Crystal  Symmetry  Case  Method  Remark  Result  measured
Rh3Si2Se2  R-3m  -  r2SCAN  -  E_f -0.21 eV atom⁻¹  -
zinc-blende CdTe  F-43m  -  r2SCAN  -  bulk modulus B 41 GPa  bulk modulus = 42 GPa (zincblende)
Ru4Ge3C  R3  -  PBEsol  doubtful: the gap is so narrow that the bands may be crossed or inverted  calculated smallest valence-to-conduction band gap at the same k-point 0.126 eV  -
chromium aluminum fluoride (Cr2AlF9)  Cmcm  -  PBE+U  -  atomic volume 14.2 A^3/atom  -
zirconium platinum nickel silicide (ZrPtNi2Si4)  Pm  +1.5% shear strain between [010] and [001]  PBEsol  -  density of states N(E) averaged over approximately EF ± 0.2 eV 0.396 states/eV per atom; strain energy Es 0.629 meV per atom; shear component of the stress tensor 0.923 GPa  -
yttrium scandium indium nitride (YSc2In2N5)  Imm2  -  PET-MAD-S 1.6+D3(BJ) (machine-learned potential)  -  atomic volume 12.4 A^3/atom  -
Ti3Pd  Pm-3m  -  MACE-MPA-0 (machine-learned potential)  -  stiffness matrix element C11 103.4 GPa; stiffness matrix element C12 128.8 GPa; stiffness matrix element C44 28.26 GPa  -
indium gallium phosphide (In2GaP3)  I-4m2  on the lattice of In2GaAs3  MACE-MPA-0 (machine-learned potential)  -  stiffness matrix element C44 35.33 GPa; ν_VRH 0.213; speed of sound (longitudinal, polycrystalline) 4.457 km/s; S-wave velocity of the polycrystalline material 2.692 km/s; θD^el 292.6 K  -